compound & symmetry & system & method & remark & result \\
\hline
H adatom layer on the (100) face of rhodium & - & 1.16 nm² cell & rev-vdW-DF2 & - & integral formation energy per adsorbate at 16.3 nm⁻², referred to gaseous H$_2$ -0.47 eV; integral formation energy per adsorbate at 21.5 nm⁻², referred to gaseous H$_2$ -0.43 eV; integral formation energy per adsorbate at 23.2 nm⁻², referred to gaseous H$_2$ -0.41 eV \\
zincblende GaP & F-43m & niobium incorporated on the gallium sublattice (NbGa), in its lowest form at each charge & HSE06 & not checked against measurements & relaxation volume of the defect with charge 0 7.5 Å^3; dE_f/dε for biaxial strain in the (001) plane, tension positive, q = 0 -47 meV/%; formation energy change per unit tensile strain under [110] uniaxial stress, defect charge 0 -23 meV/% \\
the reaction Al(EtCp)(CH3)2* → Al(CH3)2* + (EtCp)* on Al/Ru-terminated RuAl(110) & - & - & RPBE//rev-vdW-DF2 & this method puts whole depositions too far uphill; an adsorbate's ring lies on the surface, and has nearly left its metal & reaction energy at infinite separation of the adsorbed species -0.70 eV \\
amorphous-phase La$_2$Si$_2$O$_7$ & - & reaction La-O + H2 → La-H + H-O of one molecule with one La-O bond, at one 2.43 Å bond picked as typical, with the attacked La bonded to 8 O, and the leaving O to 1 Si and 2 La at angles of 108° and 157° to the bond & r2SCAN on r2SCAN+rVV10 geometries & barely checked against measurements; a learned potential made the glass; other bonds change too; probably about 0.2 eV too low, to judge by coupled cluster on molecules; the search is unsure in glasses with a metal; includes the molecule's move from another atom, where it may react more easily; the attacked bond doesn't fully break & E$_a$ (from the molecule's lowest state next to the bond) 1.50 eV \\